Formula  Case  Functional  Remark  Thermochemical threshold energy at 0 K [eV]
the gas-phase ion-pair formation e⁻ + TiCpH → TiH⁺ + Cp⁻ + e⁻  -  ωB97M-V//ωB97X-D3(BJ)  not checked against measurements; unsure, as CCSD(T) disagrees  9.09
gas-phase ion-pair formation e⁻ + Co(tBu-dad) → Co⁺ + tBu-dad⁻ + e⁻  tBu-dad: 1,4-di-tert-butyl-1,4-diazabutadiene  r2SCAN-D4//ωB97X-D3(BJ)  not checked against measurements; a ground state's spin is unsure  9.90
the gas-phase dissociative ionization e⁻ + TiCl2(OH)2 → TiCl2(OH) + OH⁺ + 2 e⁻  -  PBE0-D3(BJ)//ωB97X-D3(BJ)  not checked against measurements  17.22
gas-phase DEA reaction CF₂ClBr + e⁻ → CF₂Br⁻ + Cl  -  CCSD(T)//ωB97X-D3(BJ)  not checked against measurements  1.12
gas-phase dissociative electron attachment e⁻ + 4-MeC6H4NH2 → C6H6N⁻ (SMILES Nc1cc[c]cc1) + CH3  parent molecule: 4-methylaniline  ωB97M-V//ωB97X-D3(BJ)  not checked against measurements  3.45
polar dissociation of an isolated AlF₂Cl molecule to AlF₂⁺ and Cl⁻ by electron impact  -  CCSD(T)//ωB97X-D3(BJ)  not checked against measurements  10.10
the gas-phase ion-pair formation e⁻ + TiF4(NHMe2) → TiF3(NHMe2)⁺ + F⁻ + e⁻  -  B2GP-PLYP-D3(BJ)//ωB97X-D3(BJ)  not checked against measurements  8.83
the gas-phase ion-pair formation e⁻ + Al(allyl)3 → Al(allyl)2⁺ + allyl⁻ + e⁻  -  B2GP-PLYP-D3(BJ)//ωB97X-D3(BJ)  not checked against measurements  8.10
gas-phase dissociative electron attachment e⁻ + SiBr(NMe2)3 → SiBr(NMe2)2 + NMe2⁻  -  PBE0-D3(BJ)//ωB97X-D3(BJ)  not checked against measurements  3.54
gas-phase dissociative ionization e⁻ + Ca(allyl)2 → Ca(allyl)⁺ + allyl + 2 e⁻  -  r2SCAN-D4//ωB97X-D3(BJ)  not checked against measurements  7.62
the gas-phase ion-pair formation e⁻ + SiHI → SiI⁺ + H⁻ + e⁻  -  ωB97M-V//ωB97X-D3(BJ)  not checked against measurements  9.41
BO⁺ formation from gas-phase BOCl (e⁻ + BOCl → BO⁺ + Cl + 2e⁻)  -  CCSD(T)//ωB97X-D3(BJ)  not checked against measurements  18.09